{"formula": "BH3* dissociation to BH2* + H* on O/Mo(110) with 10.7 O atoms/nm²", "case": "1.12 nm² cell", "xc": "harmonic transition-state theory on rev-vdW-DF2", "remark": "this method missed its lab check on clean surfaces' barriers; the layer rearranges into a higher form than its reference, and a lower one may exist; the layer rearranges into a lower form than its reference; the layer has a lower arrangement that the search missed; the barrier may be far too high, as the path may not begin at the reactant's lowest pose; the barrier may be too low, as DFT didn't follow the whole path", "common logarithm of the rate constant of the back reaction in s⁻¹ per site, at 300 °C and unit coverages": 3.2}
{"formula": "amorphous InGaZnO4 of low density (5.53 g/cm³)", "case": "O atom (bonded to 2 In and 1 Ga; 3.12 Å from the defect) at an O vacancy (charge +2; the missing O was bonded to 1 In, 1 Ga and 1 Zn; nearest metals Ga at 2.0 Å, Zn at 2.1 Å, In at 2.3 Å, Ga at 2.6 Å and Ga at 3.3 Å)", "xc": "r2SCAN", "remark": "not checked against measurements; a learned potential made the glass; includes a lasting rearrangement of the glass; without the cell's charged background, about 0.2 eV higher per unit of positive charge; with the core hole its sign may differ", "O 1s binding energy shift in the initial-state approximation, relative to the O mean in the pristine film [eV]": 0.25, "ΔE_B(O 1s, initial state) with respect to the same site in the defect-free cell [eV]": 0.06}
{"formula": "NH2/NH-terminated β-Si3N4(0001) (6.0 NH2 nm⁻², 6.0 NH nm⁻²)", "case": "gain peak (mostly the wag of NH2 bonded to Mo and Si) in the infrared difference spectrum (after less before, reacting groups only, field normal to the surface, 20 cm-1 line width) of the step Mo(CO)6 → Mo(CO)5* + CO, 1.5 nm² cell", "xc": "r2SCAN+rVV10", "remark": "not checked against measurements; the product may have lower forms", "ΔI_IR gained per cell (equal-height single line) [km/mol]": 48}
{"formula": "monoclinic HfO2", "case": "complex of a H interstitial and Hf-site Sc, net spin 1 μB at charge -1 and 0 μB at charge -2", "xc": "HISS", "remark": "one charge is never the lowest (negative U); the pair isn't bound at some charges; one vibration describes it poorly; the host also self-traps holes; such values missed their lab check", "emission linewidth at 0 K for hole capture by the -2 charge state [eV]": 0.54}
{"formula": "HF adsorbed on α-quartz SiO2(0001) with 9.7 F per nm²", "case": "coverage 0.70 per nm², intact", "xc": "RPA+rSE@PBEsol//r2SCAN+rVV10", "remark": "not checked against measurements", "adsorption energy, negative when adsorption is favourable [eV]": -0.26}
{"formula": "reaction C2F5Br(g) → CF2BrCF2(g) + F(g)", "case": "parent molecule: bromopentafluoroethane", "xc": "PBE0-D3(BJ)//ωB97X-D3(BJ)", "remark": "not checked against measurements", "bond dissociation energy at 0 K [eV]": 5.08}
{"formula": "gas-phase dissociative electron attachment e⁻ + GaCp → Ga + Cp⁻", "xc": "PBE0-D3(BJ)//ωB97X-D3(BJ)", "remark": "not checked against measurements", "thermodynamic energy threshold E_thr at 0 K [eV]": 1.87}
{"formula": "gas-phase ion-pair formation e⁻ + GaEt2 → GaEt⁺ + C2H5⁻ + e⁻", "xc": "CCSD(T)//ωB97X-D3(BJ)", "remark": "not checked against measurements", "thermodynamic energy threshold E_thr at 0 K [eV]": 8.93}
{"formula": "4H-SiC(0001), with one F on each top Si atom", "case": "etch step (*C)3SiF + HF(g) → (*C)2SiF2 + *CH (HF breaking the Si-C back bond), 0.98 nm² cell", "xc": "r2SCAN+rVV10", "remark": "on the hexagonally stacked one of this polytype's two terraces; charges from the smooth valence density", "total Bader charge of the gas-derived atoms at the transition state [e]": -0.21, "Σq_Bader (gas-derived atoms, products adsorbed) [e]": -0.96}
{"formula": "bare TiN(100)", "case": "S atom (bonded to H and C, and to Ti of the surface) of intact adsorbed EtSH, coverage 0.86 per nm²", "xc": "PBEsol ΔSCF on r2SCAN+rVV10 geometries", "remark": "not checked against measurements", "core-level S 2p3/2 binding-energy shift (relative to S bonded to H and C in gaseous EtSH, after adding the adsorbate-free surface's work function) [eV]": -2.04}
{"formula": "Co adatom on Cu(110)", "xc": "RPBE", "remark": "the same calculation in r2SCAN+rVV10 missed its lab check on barriers", "lowest hopping diffusion barrier [eV]": 0.300, "surface migration energy by the hopping mechanism, second easiest direction [eV]": 1.298, "E_a (exchange mechanism, adatom with surface atom) [eV]": 0.255}
{"formula": "WSe2", "sg": "P63/mmc", "case": "cleavage on the (0001) plane, 2H polytype, cut between atomic planes 3.25 Å apart, with Se outermost on both sides", "xc": "r2SCAN+rVV10", "energy per unit area to pull the two half-crystals rigidly apart by 0.15 Å [J/m²]": 0.007, "energy per unit area to pull the two half-crystals rigidly apart by 0.3 Å [J/m²]": 0.024, "energy per unit area to pull the two half-crystals rigidly apart by 0.45 Å [J/m²]": 0.047, "energy per unit area to pull the two half-crystals rigidly apart by 0.6 Å [J/m²]": 0.072, "energy per unit area to pull the two half-crystals rigidly apart by 0.7 Å [J/m²]": 0.089, "energy per unit area to pull the two half-crystals rigidly apart by 0.8 Å [J/m²]": 0.106}
{"formula": "complex of Cl with a Si dangling bond (three Si neighbors) in the vicinity of the Si(001)/HfO2 interface", "case": "0.6 Å into the Si from interface 1, the upper (001) face of Si against HfO2", "xc": "HSE06", "remark": "one site in one model; a nearby site is lower; a lower state of another sort isn't counted; the site was built around H, so may be tight; a lower structure may be missing; not checked against measurements", "energy required to remove Cl as a free atom with E_F at the top of the Si valence band [eV]": 2.99}
{"formula": "Sr3Sn5", "sg": "Cmcm", "case": "r2SCAN structure, axes b < a < c", "xc": "r2SCAN", "Sharvin conductance per unit area through the (111) plane [×10¹⁵ S/m²]": 0.234}
{"formula": "tetragonal (P42/nmc) ZrO2 with Ba on 9.38% of the cation sites and compensating vacancies on 4.69% of the O sites", "case": "stress-free, one quasi-random Zr29Ba3O61 cell", "xc": "r2SCAN+rVV10", "remark": "the tetragonal cell is distorted, and is tetragonal only on average", "unit-cell volume per cation site [Å^3]": 34.75}
{"formula": "wurtzite GaN with In on 41.7% of the cation sites", "case": "stress-free, one quasi-random Ga28In20N48 cell", "xc": "r2SCAN+rVV10", "mean q_B(Ga) [e]": 1.65, "mean q_B(In) [e]": 1.56, "mean q_B(N) [e]": -1.61}
{"formula": "Al2O3 (amorphous) contacted on both sides by TiN(001)", "case": "Al atom (bonded to 3 O at 1.75 to 1.82 Å and 1 N at 1.89 Å; 2.1 Å into the amorphous Al2O3 from the electrode's outer plane) in a stack", "xc": "PBEsol ΔSCF on r2SCAN geometries", "remark": "atoms' shifts narrowly missed their lab check; one small model of the interface; the stack has a lower, rebuilt form; the shift's zero is unsure by a few tenths of an eV; the frozen core made Al's shifts 12% off in test molecules", "Al 2p binding energy shift relative to the average in amorphous Al2O3 at 3 to 5.5 Å from the metal [eV]": -0.90, "Al 2p binding energy shift due to initial-state effects, relative to the mean over Al atoms in the amorphous Al2O3 lying 3 to 5.5 Å from the metal [eV]": -0.45, "final-state part of the Al 2p CLS (vs. a-Al2O3 mean, 3–5.5 Å from the metal) [eV]": -0.45}
{"formula": "Pd3In", "sg": "Pm-3m", "case": "(110) top surface, current along [001], single crystal with fully diffuse surfaces", "xc": "r2SCAN + a Boltzmann size-effect model", "remark": "not checked against measurements; its bulk resistivity comes from a calculation that missed its lab check", "square-wire resistivity at 295 K and 5 nm linewidth [micro-ohm cm]": 32.1, "square-wire resistivity at 295 K and 10 nm linewidth [micro-ohm cm]": 21.3, "square-wire resistivity at 295 K and 20 nm linewidth [micro-ohm cm]": 15.5}
{"formula": "isolated neutral Tc–Ta diatomic system", "case": "lowest electronic state found, relative to the separate atoms", "xc": "scalar-relativistic Hartree-Fock", "remark": "not checked against measurements", "energy relative to the separated atoms at R = 0.35 Å [eV]": 10480.6, "energy relative to the separated atoms at R = 0.4 Å [eV]": 7172.6, "energy relative to the separated atoms at R = 0.45 Å [eV]": 5009.9, "energy relative to the separated atoms at R = 0.5 Å [eV]": 3515.9, "energy relative to the separated atoms at R = 0.6 Å [eV]": 1855.9, "energy relative to the separated atoms at R = 0.7 Å [eV]": 1055.4}
{"formula": "Ru(0001) (clean surface)", "case": "C atom (in CH3; bonded to 3 H, and to 3 Ru of the surface) of the adsorbed product of the step NMe2* → NMe* + CH3* (earlier: NMe2 is adsorbed alone), coverage 0.99 per nm²", "xc": "r2SCAN+rVV10", "remark": "the product may have lower forms", "distance from C to its nearest bonded H neighbour [Å]": 1.11, "longest C–H bond [Å]": 1.12, "shortest adsorbate–surface C–Ru distance [Å]": 2.27, "longest C–Ru(surf) bond length [Å]": 2.30, "height z (z = 0 at the top heavy atom of the adsorbate-free surface) [Å]": 1.7}
{"formula": "the gas-phase dissociative ionization e⁻ + Si2H5Cl → SiH3SiHCl⁺ + H + 2 e⁻", "case": "parent molecule: chlorodisilane", "xc": "B2GP-PLYP-D3(BJ)//ωB97X-D3(BJ)", "remark": "not checked against measurements", "thermodynamic energy threshold E_thr at 0 K [eV]": 10.99}
{"formula": "bare Pt(111) slab", "case": "HfI4 adsorbed, 1.07 nm² cell", "xc": "transition-state theory on rev-vdW-DF2//r2SCAN+rVV10", "remark": "this method missed its lab check on desorption; its electronic state is in doubt", "Arrhenius activation energy of molecular desorption at 250 °C [eV]": 3.62, "decadic logarithm of the molecular desorption rate constant in s⁻¹ at 150 °C": -25.4, "decadic logarithm of the molecular desorption rate constant in s⁻¹ at 250 °C": -17.1, "decadic logarithm of the molecular desorption rate constant in s⁻¹ at 350 °C": -11.5, "decadic logarithm of the molecular desorption rate constant in s⁻¹ at 450 °C": -7.5}
{"formula": "(110)-twinned MnP-type NiSi with Si replaced by Ag at the twin boundary", "case": "1.47 solute atoms per nm²", "xc": "PBEsol", "remark": "not checked against measurements", "E_seg at the most stable site vs. the same site type in bulk NiSi (negative if bound) [eV]": -0.52}
{"formula": "diamond cubic Si", "case": "Au interstitial, net spin 1 μB at charge 0 and 0 μB at charge -1, in a metastable form at charge -1", "xc": "DD-r2SCAN", "remark": "one charge is never the lowest (negative U)", "trap level E_t − E_v (0/−) [eV]": 1.07, "trap depth E_c − E_t (0/−) [eV]": 0.08}
{"formula": "an O vacancy near the interface of amorphous ZrO2 on amorphous Al2O3", "case": "0.6 Å into the amorphous ZrO2 from interface 2, at a site bonded to 1 Al + 3 Zr", "xc": "HSE06", "remark": "one site in one model; a nearby site is lower; a lower state of another sort isn't counted; a lower structure may be missing; this method missed its lab check; includes rebonding", "configuration coordinate displacement ΔQ for the +2/0 transition [amu^½ Å]": 14.7}
{"formula": "h-BN", "sg": "P63/mmc", "case": "B-site Au, with the pure elements as reservoirs", "xc": "r2SCAN+rVV10 with HSE06 band edges", "remark": "not converged with the cell's size; not checked against measurements", "defect formation energy at mid-gap [eV]": 10.12, "favored charge state for the Fermi level at the gap center [e]": 0.00}
{"formula": "alpha-TeO2", "sg": "P41212", "case": "Cl interstitial", "xc": "r2SCAN", "net atomic charge of Cl from Bader analysis, defect charge state +1 [e]": 0.16, "net atomic charge of Cl from Bader analysis, defect charge state -1 [e]": -0.58}
{"formula": "the reaction Al(CH3)Br* → AlBr* + CH3* on Al/Sc-terminated Al3Sc(111)", "xc": "rev-vdW-DF2", "Al–C distance in the transition state, breaking bond [Å]": 2.63, "abs(ν_imag) at the TS, rigid slab [cm-1]": 110, "q_Bader(ads) at the TS [e]": -1.03, "zero-point energy contribution to the forward activation barrier [eV]": -0.03}
{"formula": "isolated neutral Cl–Ir diatomic system", "case": "lowest electronic state found, relative to the separate atoms", "xc": "scalar-relativistic CCSD(T)", "remark": "not checked against measurements; lacks spin-orbit coupling, which matters here", "energy relative to the separated atoms at R = 1.6 Å [eV]": 3.690, "energy relative to the separated atoms at R = 1.8 Å [eV]": -1.354, "energy relative to the separated atoms at R = 2 Å [eV]": -2.918}
{"formula": "polar orthorhombic (Pca21) Hf0.5Zr0.5O2 with Ce on 3.12% of the cation sites", "case": "stress-free, one quasi-random Zr16Hf15CeO64 cell", "xc": "r2SCAN+rVV10", "remark": "not checked against measurements", "bulk modulus (Voigt–Reuss–Hill average) [GPa]": 219, "Hill average of the shear modulus, μ_H [GPa]": 112}
{"formula": "non-crystalline In–Ga–Zn oxide with [In]:[Ga]:[Zn] = 2:1:1", "case": "In atom (neighbours O at 2.06, 2.15, 2.18, 2.20 and 2.28 Å; nearest metal In at 3.32 Å; 4.73 Å from the defect) at an O vacancy (charge +1; the missing O was bonded to 2 In and 2 Zn; nearest metals Zn at 1.8 Å, Zn at 1.9 Å, In at 2.0 Å, In at 2.4 Å and Ga at 3.7 Å)", "xc": "LAK on r2SCAN geometries", "remark": "not checked against measurements; a learned potential made the glass; it may ionize in a larger cell; the isotropic part lacks core polarization; this form is never the stable one in HSE06", "a_iso(¹¹⁵In) [MHz]": 156, "principal ¹¹⁵In hyperfine coupling constant of least magnitude [MHz]": 154, "principal value of A(¹¹⁵In) with the second-largest magnitude [MHz]": 154, "largest-magnitude principal value of the ¹¹⁵In hyperfine tensor [MHz]": 161}
{"formula": "an interstitial O2 molecule in amorphous In-Zn oxide (In:Zn = 1:5)", "case": "at a site beside a void where it rests at charge 0 as a triplet O2 molecule, with O bonded to no metal, and O bonded to Zn at 2.27 Å", "xc": "HSE06 (relaxed in HSE06)", "remark": "a learned potential made the glass; not checked against measurements, and a related check on crystals missed; one site in one model", "trap depth E_c − E_t (0/2−) [eV]": 0.93, "trap depth E_c − E_t (0/−) [eV]": 0.88, "trap depth E_c − E_t (−/2−) [eV]": 0.98}